First-principles data

Q: What does DFT-PBEsol give for Ti$_2$Ir$_2$NiCuAl$_2$ (P-4m2)?
A: The formation energy per atom is -0.72 eV atom⁻¹.

Q: What does r2SCAN+D4 give for CsCu2BiCl6 (R-3) (-3% uniaxial strain along [0001]) (remark: without LO-TO splitting)?
A: The maximum zone-center phonon frequency (no LO-TO splitting) is 276 cm-1.

Q: What does DFT-PBEsol give for NbNiB (P-62m)?
A: The lowest zone-center optical phonon frequency (negative if imaginary) is 160.5 cm-1.

Q: What does DFT-HSE06 give for K$_2$TeO$_3$ (Cc)?
A: The calculated min. direct gap is 4.630 eV.

Q: What does DFT-PBEsol give for TaRhCu$_2$ (I-4m2)?
A: The mean atomic volume is 13.4 Å³ per atom.

Task: estimate the DFT-r2SCAN result for BaMnP2Rh (I-4m2).
Answer: lowest zone-center optical phonon frequency (negative if imaginary) 84.67 cm-1

Task: estimate the DFT (LDA) result for AgIn (Amm2) (remark: doubtful).
Answer: DOS near E$_F$ (about ±0.2 eV) 0.378 states/eV per atom

Task: estimate the DFT-HSE06 result for wurtzite BeS.
Answer: mean atomic volume 14.3 Å³ per atom

Q: What does HISS give for YTaAl$_4$ (F-43m)?
A: The DOS near E$_F$ (about ±0.2 eV) is 0.161 states/eV per atom.

Task: estimate the DFT-r2SCAN result for GaAl$_2$N$_3$ (P4/nmm) (P = 5 GPa).
Answer: mean atomic volume 8.5 Å³ per atom

Q: What does rSCAN give for Hf$_2$LiIn (P4/mmm)?
A: The mean atomic volume is 19.6 Å³ per atom.

Task: estimate the DFT-HSE06 result for InAl$_3$N$_4$ (P3m1) ((0001) plane strained biaxially by +2.4%).
Answer: calculated min. direct gap 2.709 eV

Q: What does DFT-r2SCAN give for CSi$_{11}$ (P3m1)?
A: The formation energy per atom is 0.18 eV atom⁻¹.

Task: estimate the PET-OMat-S (machine-learned potential) result for BaZnIn (C2/m) (remark: doubtful: it relaxed to a cell whose proportions differ from the given one's by over 8%).
Answer: mean atomic volume 30.7 Å³ per atom

Task: estimate the PET-OMAD-S (machine-learned potential) result for SrSi2 (P4332) (remark: without LO-TO splitting).
Answer: maximum zone-center phonon frequency (no LO-TO splitting) 419 cm-1

Task: estimate the r2SCAN+D3(BJ) result for AcF$_2$I (P-3m1) (-1.6% [1-100] uniaxial strain).
Answer: average strain perpendicular to the loading direction 0.462 %